Calculated properties

With HSE06 ΔSCF on r2SCAN+rVV10 geometries, we obtain for a surface Al atom (bonded to 3 O, and to Cl of the adsorbate; 0.1 Å below the adsorbate-free surface's top heavy atom) beside reacted SiH2Cl2 (split into ClH2Si (on O) and Cl (on Al)) on bare amorphous Al2O3 (coverage 0.90 per nm²) (remark: its lab check passed, but had no case like this; one small patch, and a learned potential made the glass; other products may be lower) a XPS chemical shift of Al 2p3/2 from the substrate component of -0.09 eV.

With PBEsol ΔSCF on r2SCAN+rVV10 geometries, we obtain for a surface Al atom (bonded to 3 N, and to C of the adsorbate; level with the adsorbate-free surface's top heavy atom; one of 2 alike) beside adsorbed Pt(MeCp)Me3 (with a ligand detached from its metal) on bare AlN(10-10) (coverage 1.08 per nm²) (remark: its lab check passed, but had no case like this; partly dissociated, with a bond stretched by over 18%) a XPS chemical shift of Al 2p3/2 from the substrate component of 0.02 eV.

Calculations on an Al atom (in C2H6Al; bonded to 2 C, and to 2 Cl of the surface) of reacted AlMe3 (split into C2H6AlCl (with Cl from the slab, on Cl) and CH3 (on Si)) on Cl-terminated Si0.5Ge0.5(100)-(2×1) (one Cl per dimer atom) (coverage 0.82 per nm²) with r2SCAN ΔSCF on r2SCAN+rVV10 geometries (remark: not checked against measurements; one random arrangement of the alloy; other products may be lower) yield an Al 2p3/2 CLS (ref. Al bonded to 3 C in TMAl gas) of -0.40 eV, an initial-state part of the Al 2p3/2 shift relative to Al bonded to 3 C in gaseous AlMe3 of 1.30 eV and a final-state (screening) contribution to the Al 2p3/2 core-level shift relative to Al bonded to 3 C in gaseous AlMe3 of -1.70 eV.

With HSE06 ΔSCF on r2SCAN+rVV10 geometries, we obtain for an Al atom (in C6H18AlN3; bonded to 3 N, and to Cl of the surface) of reacted Al(NMe2)3 (turned into C6H18AlClN3 (with Cl from the slab, on Si)) on Si(100)-(2×1):Cl with Cl–Si–Si–Cl dimers (coverage 0.85 per nm²) (remark: not checked against measurements; other products may be lower) a core-level Al 2p3/2 binding-energy shift (relative to Al bonded to 3 N in gaseous Al(NMe2)3) of -0.58 eV.